[DFT-r2SCAN] marcasite-type RuP2 (Pnnm): r2SCAN electronic dielectric constant = 17.41
[DFT-r2SCAN] hexagonal ordered Zr0.5Ti0.5As (P63mc, No. 186), (10-10) surface plane: work function = 4.21 eV
[DFT-r2SCAN] Na3Sr9Rh2 (P-3m1): calculated E_gap = 0.00 eV
[DFT-r2SCAN] monoclinic Mg2Zr (C2/m, No. 12), (001) surface plane: H2O adsorption energy ΔE_ads in the molecular state from r2SCAN = -0.57 eV